{"formula": "CsCl-type RuTi", "case": "r2SCAN structure", "xc": "r2SCAN + spin-orbit coupling + Boltzmann transport with a constant mean free path", "remark": "the same calculation in r2SCAN missed its lab check", "295 K ordinary Hall coeff. (low field, − for electrons, + for holes) [×10⁻¹⁰ m³/C]": 2.18}
{"formula": "CHCN + H⁺ + 2e⁻ channel in the electron ionization of gas-phase CH₂CN", "case": "parent molecule: cyanomethyl radical", "xc": "CCSD(T)//ωB97X-D3(BJ)", "remark": "not checked against measurements", "thermochemical threshold E_th(0 K) [eV]": 18.05}